According to r2SCAN, Ni8La16O33 (I-4) has a density of 7.06 g/cm³, an energy above competing phases of 11 meV/atom, a cohesive energy of 6.34 eV/atom and a states at Fermi level of 0.01 per eV per atom.

According to r²SCAN+rVV10, Ga3Se (R-3m) has a density of 6.11 g/cm³, an energy above competing phases of 203 meV/atom, a cohesive energy of 3.08 eV/atom and a states at Fermi level of 0.32 per eV per atom.

At the r2SCAN level, ordered CaTe0.2S0.8 (I4/mmm) shows a density of 3.02 g/cm³, an energy above competing phases of 66 meV/atom and a cohesive energy of 4.74 eV/atom.

According to r²SCAN+U, Fe2GeO4 (Fd-3m) has a density of 5.50 g/cm³ and an energy above competing phases of -43 meV/atom. When it is measured, the density is 5.51 g/cm³ (spinel, calculated from cell).

According to r2SCAN, Al2BeSiN4 (I-42m) has a density of 3.25 g/cm³, an energy above competing phases of 50 meV/atom and a cohesive energy of 5.82 eV/atom.

According to r2SCAN, CoTi5 (Cmcm) has a density of 5.19 g/cm³, an energy above competing phases of 93 meV/atom, a cohesive energy of 4.73 eV/atom and a states at Fermi level of 1.09 per eV per atom.

At the r2SCAN level, LiMgAs (P4/nmm) shows a density of 2.89 g/cm³, an energy above competing phases of 131 meV/atom and a cohesive energy of 2.82 eV/atom.

At the r2SCAN level, B1 ScSe shows a density of 5.06 g/cm³, an energy above competing phases of 33 meV/atom and a states at Fermi level of 0.59 per eV per atom.

At the r2SCAN level, MoNb2Hf (Immm) shows a density of 10.48 g/cm³, an energy above competing phases of 20 meV/atom, a cohesive energy of 6.27 eV/atom and a states at Fermi level of 1.02 per eV per atom.

According to r2SCAN, Ti8C3N4 (C2/m) has a density of 5.08 g/cm³, an energy above competing phases of 26 meV/atom, a cohesive energy of 6.80 eV/atom and a states at Fermi level of 0.26 per eV per atom.

According to r2SCAN, SnGaCu4 (P-6m2) has a density of 8.65 g/cm³, an energy above competing phases of 176 meV/atom, a cohesive energy of 3.51 eV/atom and a states at Fermi level of 0.25 per eV per atom.

At the r2SCAN level, AgBaAs (P6_3/mmc) shows a density of 6.37 g/cm³, an energy above competing phases of -79 meV/atom and a cohesive energy of 3.53 eV/atom.

At the r2SCAN level, ZnPtTi6 (Pm-3) shows a density of 7.11 g/cm³, an energy above competing phases of 14 meV/atom, a cohesive energy of 4.81 eV/atom and a states at Fermi level of 1.04 per eV per atom.

According to r2SCAN, SnZnAs2 (R-3m) has a density of 6.70 g/cm³, a cohesive energy of 2.60 eV/atom and a states at Fermi level of 0.549 per eV per atom. When SnZnAs2 (chalcopyrite, I-42d) is measured, the density is 5.53 g/cm³ (pycnometric).

According to r2SCAN, CoNb2B2 (Immm) has a density of 7.99 g/cm³, an energy above competing phases of 42 meV/atom, a cohesive energy of 6.61 eV/atom and a states at Fermi level of 0.44 per eV per atom.

At the r2SCAN level, Dy6CoTe2 (Amm2) shows a density of 9.06 g/cm³, an energy above competing phases of 17 meV/atom and a states at Fermi level of 0.73 per eV per atom.

According to r2SCAN, ThLaH4 (P4/mmm) has a density of 7.24 g/cm³, an energy above competing phases of -5 meV/atom, a cohesive energy of 3.87 eV/atom and a states at Fermi level of 0.24 per eV per atom.

According to r2SCAN, SrCa(O2)2 (C2) has a density of 3.83 g/cm³, an energy above competing phases of 13 meV/atom and a cohesive energy of 4.64 eV/atom.

According to r2SCAN, AlTa6Sb (Pm-3) has a density of 14.31 g/cm³, an energy above competing phases of 47 meV/atom, a cohesive energy of 6.89 eV/atom and a states at Fermi level of 1.33 per eV per atom.

According to r2SCAN, Ga2K2Sb2O7 (P-3m1) has a density of 4.04 g/cm³, an energy above competing phases of -29 meV/atom and a cohesive energy of 4.34 eV/atom.

According to r²SCAN+rVV10, As2Te5 (Fdd2) has a density of 5.15 g/cm³, an energy above competing phases of 113 meV/atom and a cohesive energy of 2.55 eV/atom.

At the r2SCAN level, Ca5Ga2N4 (Cmce) shows a density of 3.43 g/cm³, an energy above competing phases of -10 meV/atom, a cohesive energy of 4.14 eV/atom and a states at Fermi level of 0.22 per eV per atom. When Ca5Ga2N4 (phase not stated) is measured, the density is 3.42 g/cm³ (orthorhombic, X-ray density).

At the r2SCAN level, Mn6ZnGeN2 (P4/mmm) shows a density of 6.52 g/cm³, an energy above competing phases of 6 meV/atom, a cohesive energy of 3.81 eV/atom and a states at Fermi level of 0.36 per eV per atom.

At the r2SCAN level, BeFe2Si (Fm-3m) (no spin) shows a density of 6.50 g/cm³, a cohesive energy of 4.58 eV/atom and a states at Fermi level of 1.061 per eV per atom.

At the r2SCAN level, AgCu7 (Pmmm) shows a density of 9.39 g/cm³, an energy above competing phases of 50 meV/atom, a cohesive energy of 3.72 eV/atom and a states at Fermi level of 0.27 per eV per atom.

According to r²SCAN+rVV10, MoCrSe4 (P-6m2) has a density of 6.23 g/cm³, an energy above competing phases of 79 meV/atom and a cohesive energy of 4.07 eV/atom.

According to r2SCAN, spinel Cu2GeO4 (I41/amd) has a density of 5.79 g/cm³, an energy above competing phases of 42 meV/atom and a cohesive energy of 4.47 eV/atom.

According to r2SCAN, FeCuYBaO5 (P4mm) has a density of 6.14 g/cm³, an energy above competing phases of -7 meV/atom and a cohesive energy of 5.65 eV/atom.

According to r2SCAN, Ca7Ba6H26 (C2/m) has a density of 3.01 g/cm³, an energy above competing phases of 88 meV/atom and a cohesive energy of 2.81 eV/atom.

According to r2SCAN, GaAlO2 (R-3m) has a density of 5.19 g/cm³, an energy above competing phases of 97 meV/atom, a cohesive energy of 5.44 eV/atom and a states at Fermi level of 0.01 per eV per atom.

According to r2SCAN, La3Co2Ga3 (Cmcm) has a density of 7.08 g/cm³, an energy above competing phases of 105 meV/atom, a cohesive energy of 4.13 eV/atom and a states at Fermi level of 0.61 per eV per atom.

At the r2SCAN level, PtMgO3 (R-3) shows a density of 8.25 g/cm³, an energy above competing phases of 18 meV/atom and a cohesive energy of 4.76 eV/atom.